TaC in Fm-3m, Ar trapped at a vacancy of C, Ar next to 6 Ta and 12 C | r²SCAN | shortest Ar-Ta distance: 2.56 Å | shortest Ar-C distance: 3.14 Å | distance of Ar from the nearest ideal C site (a vacated one): 0.00 Å